With DFT (PBEsol), we obtain for a neutral vacant Hg site (VHg) (next to 3 S and 1 Se) in Hg₃S₂Se (Cm) (pure-element reservoirs, 36-atom supercell) a defect formation energy of 2.25 eV.
With DFT-LDA, we obtain for a neutral Co vacancy in HfCoNi4 (F-43m) (24-atom cell, from the pure elements) (remark: doubtful: it includes the strain energy of another functional's geometry) a defect formation energy of 1.21 eV.
Calculations on a neutral Se vacancy (site 2 of 3) in Mg2Cd4Se3Te3 (Cm) (36-atom cell, from the pure elements) with DFT (PBEsol) yield a defect formation energy of 3.17 eV.
With r2SCAN+rVV10+SOC, we obtain for a neutral vacant Sr site (VSr) (9-fold site) in strontium gold nitride (Sr₆AuN) (C2/m) (pure-element reservoirs, 32-atom supercell) (remark: doubtful: it includes the strain energy of another functional's geometry) a defect formation energy of 1.47 eV.
With SOGGA, we obtain for a neutral vacant Hg site (VHg) in ordered Mg₀.₅Hg₀.₅S (I4̄2d) (pure-element reservoirs, 40-atom supercell) (remark: doubtful: it includes the strain energy of another functional's geometry) a defect formation energy of 3.54 eV.
With SevenNet-l3i5+D3(BJ) (machine-learned potential), we obtain for a neutral vacant Te site (VTe) (site 2 of 3) in ordered CdSe₀.₂₅Te₀.₇₅ (Pc) (pure-element reservoirs, 32-atom supercell) a defect formation energy of 2.20 eV.
With r2SCAN meta-GGA, we obtain for a neutral Mg-on-Zn antisite (MgZn) (8-fold site) in intermetallic BaMg₆Zn₄ (P6̄m2) (pure-element reservoirs, 33-atom supercell) a defect formation energy of 0.51 eV.
Calculations on neutral interstitial Cd (Cdᵢ) in cadmium magnesium zinc oxide (CdMg₄ZnO₆) (Cm) (pure-element reservoirs, 36-atom supercell) with LAK (remark: doubtful: it includes the strain energy of another functional's geometry) yield a defect formation energy of 5.02 eV.
Calculations on a neutral vacant Zn site (VZn) (13-fold site) in intermetallic NiAg₂Zn₅ (I4/mmm) (pure-element reservoirs, 32-atom supercell) with r2SCAN meta-GGA yield a defect formation energy of 0.08 eV.
With r2SCAN+rVV10, we obtain for a neutral Zn vacancy (next to 12 Ni and 4 Zn) in ZrNi8Zn3 (P3m1) (36-atom cell, from the pure elements) a defect formation energy of 2.07 eV.
With DFT (PBEsol), we obtain for a neutral vacant Rb site (VRb) (8-fold site) in rubidium arsenide (Rb₂As₃) (Fmmm) (30-site supercell, μ_Rb at the Rb-rich limit) a defect formation energy of 1.80 eV.
With PET-MAD-S 1.6 (machine-learned potential), we obtain for a neutral vacant In site (VIn) (next to 1 As and 3 P) in In₂Ga₅P₂As₅ (Cm) (pure-element reservoirs, 42-atom supercell) a defect formation energy of 3.91 eV.
With PET-MAD-S 1.6 (machine-learned potential), we obtain for a neutral Se-on-Na antisite (SeNa) in NaPoSe₂ (I4₁/amd) (pure-element reservoirs, 32-atom supercell) a defect formation energy of 3.45 eV.
Calculations on a neutral vacant Nb site (VNb) (site 6 of 8) in ordered NbAs₀.₂₅P₀.₇₅ (Pm) (pure-element reservoirs, 32-atom supercell) with DFT-LDA (remark: doubtful: it includes the strain energy of another functional's geometry) yield a defect formation energy of 4.56 eV.
With AM05, we obtain for a neutral Sb-on-In antisite (next to 3 P and 1 Sb) in In2Ga4P3Sb3 (P3m1) (48-atom cell, from the pure elements) (remark: doubtful: it includes the strain energy of another functional's geometry) a defect formation energy of 1.82 eV.
Calculations on a neutral vacant Rh site (VRh) in intermetallic RhAg₇ (Fm3̄m) (32-site supercell, μ_Ag at the Ag-rich limit) with HSE06 hybrid DFT (remark: doubtful: it includes the strain energy of another functional's geometry) yield a defect formation energy of 1.11 eV.